Relaxed structures from a DFT study of the ligand transfer F* + Ga(CH3)3 → CH3* + GaF(CH3)2, which hands CH3 to a top Zr atom (originally bonded to 6 F) on β-ZrF4(-111)

They can include metastable forms and reference structures, such as a clean host or a free molecule. Learned potentials proposed many of the starting structures, and made any amorphous part.

A slab (CF107H3Zr27), relaxed in r2SCAN+rVV10 with the first 40 atoms held:
138
Lattice="12.5928 0 0 -5.6259 14.2797 0 0 0 27.5" pbc="T T F"
F 6.562 5.092 6
F 6.148 13.282 6.017
F -0.37 8.184 6.238
F 1.135 10.67 6.421
F 6.27 8.835 6.526
F -0.159 4.394 6.559
F 0.443 13.901 6.705
F 3.51 0.959 6.776
F 0.489 1.557 6.794
F 4.364 11.042 6.801
F -3.847 11.376 6.829
F 8.179 2.036 6.931
F 2.119 6.652 6.933
F -2.265 6.295 7.135
F 5.268 2.695 7.272
Zr 12.093 0.12 7.498
Zr 0.02 9.569 7.461
F -1.667 10.677 7.642
F 10.385 1.208 7.726
Zr 5.885 4.556 7.659
F 4.163 5.598 7.713
Zr 5.387 9.849 7.846
Zr 4.942 0.502 7.925
Zr -1.109 5.087 8.024
F 9.955 3.728 8.215
F 3.912 8.376 8.154
F -2.123 13.208 8.306
F -4.617 13.315 8.34
F 6.993 10.913 8.529
F 7.528 3.866 8.616
F 1.436 8.527 8.563
Zr -3.421 11.593 8.655
F 5.202 13.104 8.728
Zr 8.681 2.07 8.759
F 0.542 6.084 8.799
Zr 2.582 6.747 8.757
F -1.248 8.412 8.835
F 6.688 1.378 8.873
F 6.454 6.139 8.859
F 0.396 10.797 9.154
F 6.277 8.59 9.329
F -0.263 3.609 9.35
F -3.405 9.607 9.404
F 8.812 0.096 9.462
F -0.19 0.929 9.49
F 4.405 10.835 9.537
F 0.058 13.41 9.458
F 4.064 1.545 9.593
F 5.002 3.979 9.565
F 2.634 4.785 9.677
F -1.964 6.077 9.75
F 4.333 6.814 10.073
F 8.293 7.268 10.134
F 10.35 2.168 10.175
F -1.762 11.549 10.173
F 2.153 12.141 10.18
F 1.742 2.452 10.321
Zr -2.414 7.992 10.418
Zr 4.079 12.696 10.381
F -4.273 12.052 10.615
Zr 6.249 7.14 10.718
F 7.929 2.633 10.807
Zr 3.603 3.163 10.765
F 1.875 7.262 10.807
Zr 0.137 11.921 10.831
Zr -0.31 2.322 10.947
F -0.477 7.887 11.138
F 5.961 12.808 11.118
F 6.785 5.162 11.227
F 0.799 9.951 11.439
F 5.658 8.991 11.594
F 5.578 2.805 11.653
F -0.91 4.274 11.667
F -2.518 9.37 11.833
F -0.476 13.804 11.841
F 0.332 0.513 11.9
F 3.728 14.078 11.894
F 4.024 11.334 11.989
F 9.207 4.311 12.132
F 3.525 4.638 12.124
F -2.534 6.712 12.126
F 3.43 1.732 12.229
F 3.13 8.948 12.186
F -3.087 13.624 12.321
F 5.051 6.682 12.424
F 7.469 7.39 12.405
F 10.889 1.942 12.519
Zr 7.276 3.62 12.486
Zr 1.078 8.19 12.486
F -1 11.442 12.529
F 1.449 12.14 12.491
Zr -5.029 12.782 12.516
F 0.916 2.903 12.562
F -3.752 11.19 13.087
F 6.304 11.152 13.103
F -0.116 6.529 13.179
Zr -1.751 5.142 13.318
Zr 4.741 9.733 13.26
F 8.16 2.005 13.411
F 2.339 6.723 13.386
Zr 4.127 0.04 13.527
F -0.708 8.906 13.552
F 5.586 13.569 13.576
F 5.542 4.232 13.656
F 7.774 5.181 13.848
Zr 9.906 0.724 13.86
F 1.605 9.678 13.936
Zr 4.071 5.735 14.03
Zr -2.099 10.397 13.998
F 9.123 8.754 14.105
F 5.141 1.516 14.204
F 6.473 8.899 14.217
F -4.706 13.27 14.32
F 2.901 13.497 14.278
F 10.102 3.694 14.379
F 2.794 3.988 14.38
F -0.099 4.344 14.365
F 4.106 8.197 14.358
F 0.275 13.39 14.362
Zr 7.794 7.232 14.499
F 3.657 10.974 14.484
Zr 1.607 11.777 14.55
F -2.117 12.647 14.486
F 2.544 1.119 14.596
F 9.799 6.366 14.624
F -0.435 1.542 14.651
Zr 1.189 2.672 14.697
F 5.895 6.443 14.845
F -0.229 10.976 14.946
F 9.729 1.109 15.684
F 3.562 5.928 15.831
F -2.577 10.373 15.816
F 7.904 7.454 16.357
F 1.911 11.962 16.393
C 1.085 3.252 16.796
H 1.444 4.266 16.987
H 0.073 3.15 17.197
H 1.737 2.553 17.343
